crystal & case & method & remark & result \\
\hline
the reaction cyclo[C(CH2CH3)(SiCl2)CHCHCHCH]* → cyclo[C(CH2CH3)(SiCl)CHCHCHCH]* + Cl* on Co/Si-terminated CoSi2(110) & - & RPBE//rev-vdW-DF2 & - & E$_a$ from the adsorbed reactant 0.22 eV \\
reaction Cu(acac)2* → Cu(acac)* + acac* on Al/Cu-terminated η2-CuAl(001) (axes b < c < a) & acac: acetylacetonate & RPBE//rev-vdW-DF2 & it probably has a faster way to split; the top lies below the separated reactants or products & E$_a$ from the adsorbed reactant -0.05 eV; E$_{TS}$ relative to the gas-phase reactant -2.34 eV \\
Ni(CH$_2$CHCH$_2$)$_2$* dissociation to Ni(CH$_2$CHCH$_2$)* and CH$_2$CHCH$_2$* on the Si-terminated NiSi$_2$(111) surface at a precoverage of 7.8 Cl nm⁻² & surface cell area 1.15 nm² & rev-vdW-DF2 & this method missed its lab check on clean surfaces' barriers; it may split as it lands; the surface itself rearranges; the layer rearranges into a higher form than its reference, and a lower one may exist & E$_a$ from the adsorbed reactant 1.04 eV \\
elementary step *SiCl$_4$ → *SiCl$_3$ + *Cl on Si-terminated C54-TiSi$_2$(111) in the presence of 3.7 preadsorbed N(CH$_3$)$_2$ per nm² & surface cell area 1.36 nm² & r2SCAN+rVV10//rev-vdW-DF2 & the same calculation in rev-vdW-DF2 missed its lab check on clean surfaces' barriers; the barrier may be too high, as the path starts above the reactants' lowest state & E$_a$ from the adsorbed reactant 1.42 eV; E$_{TS}$ relative to the gas-phase reactant 1.05 eV; change in apparent activation energy relative to the clean surface, both measured from the gas phase 0.69 eV \\
CHCHC* → C$_2$H$_2$* + C* on Rh(100) & - & rev-vdW-DF2 & this method missed its lab check & E$_a$ from the adsorbed reactant 0.28 eV \\
reaction Ti(HN(CH3)2)(N(CH3)2)Cp(NH)* → Ti(N(CH3)2)Cp(NH)* + HN(CH3)2* on N/Ti-terminated TiN(100) & - & rev-vdW-DF2 & this method missed its lab check & E$_a$ from the adsorbed reactant 0.30 eV \\
reaction AlH3(N(CH3)3)* → AlH3* + N(CH3)3* on Al-terminated Al3Ta(110) precovered with 17.9 Ta per nm² & surface cell area 1.4 nm² & RPBE//rev-vdW-DF2 & a bond is so stretched that an adsorbate may be little more than its pieces; an adsorbed state may be short-lived; it may split as it lands; further bonds break past the saddle & E$_a$ from the adsorbed reactant 0.91 eV \\
the reaction WO2Cl2* → WO2Cl* + Cl* on Si-terminated tetragonal WSi2(112) precovered with 12.1 O per nm² & 1.24 nm² cell & optB88-vdW//rev-vdW-DF2 & the same calculation in rev-vdW-DF2 missed its lab check on clean surfaces' barriers; the surface itself rearranges; the layer rearranges into a higher form than its reference, and a lower one may exist; an adsorbed state may be short-lived; it may split as it lands; the saddle has no imaginary mode on a rigid slab; may include a further rebuilding of the surface & E$_a$ from the adsorbed reactant 1.11 eV \\
reaction HCOOH* → HCO* + OH* on Ir(211) precovered with 1.6 hfac per nm² & 1.82 nm² cell, hfac: hexafluoroacetylacetonate & optB88-vdW//rev-vdW-DF2 & the same calculation in rev-vdW-DF2 missed its lab check on clean surfaces' barriers; the barrier may be too high, as the path starts above the reactants' lowest state & E$_a$ from the adsorbed reactant 0.97 eV; reverse activation energy relative to the separately adsorbed products 1.55 eV \\
reaction Ru(CH3)Cp(CO)2* → RuCp(CO)2* + CH3* on Ru(0001) precovered with 7.5 CO per nm² & surface cell area 1.59 nm² & RPBE//rev-vdW-DF2 & the reactant is unbound in this method, so this means little & E$_a$ from the adsorbed reactant 0.47 eV \\
CCHCHC(ads) → CHCHC(ads) + C(ads) on Al-terminated Ni$_2$Al$_3$(10$\bar{1}$1) & - & RPBE//rev-vdW-DF2 & - & E$_a$ from the adsorbed reactant 1.53 eV \\
dissociation of adsorbed PF$_3$ into adsorbed PF$_2$ and F on Pt(111) & - & rev-vdW-DF2 & this method missed its lab check & E$_a$ from the adsorbed reactant 1.34 eV; E$_{TS}$ relative to the gas-phase reactant -0.40 eV \\
elementary step *CH$_3$CHCH$_3$ → *CH$_3$CCH$_3$ + *H on tetragonal-phase MoSi$_2$(110) with mixed Mo/Si termination & - & optB88-vdW//rev-vdW-DF2 & the same calculation in rev-vdW-DF2 missed its lab check & E$_a$ from the adsorbed reactant 0.73 eV \\
reaction Al(N(CH3)2)3* → Al(N(CH3)2)2* + N(CH3)2* on Al/Sc-terminated Al3Sc(111) precovered with 2.0 (MeCp) per nm² & surface cell area 2.03 nm² & optB88-vdW//rev-vdW-DF2 & the same calculation in rev-vdW-DF2 missed its lab check on clean surfaces' barriers; the surface itself rearranges & E$_a$ from the adsorbed reactant 0.54 eV; E$_{TS}$ relative to the gas-phase reactant -1.19 eV; change in apparent activation energy relative to the clean surface, both measured from the gas phase 0.40 eV \\
reaction Sc(Me-amd)Cp2* → Sc(CH3NC(CH3)NCH2)Cp2* + H* on Sc/Si-terminated ScSi(010) (axes c < a < b) & Me-amd: N,N'-dimethylacetamidinate & r2SCAN+rVV10//rev-vdW-DF2 & the same calculation in rev-vdW-DF2 missed its lab check; an adsorbate's ring lies on the surface, and has nearly left its metal; further bonds break past the saddle & E$_a$ from the adsorbed reactant 1.14 eV \\
decomposition of SiH$_3$Cl* to SiH$_3$* + Cl* over silicon-terminated Mo$_3$Si(110) with preadsorbed iodine (5.9 atoms/nm²) & surface cell area 1.35 nm² & rev-vdW-DF2 & this method missed its lab check on clean surfaces' barriers & E$_a$ from the adsorbed reactant 1.30 eV; E$_{TS}$ relative to the gas-phase reactant 1.08 eV \\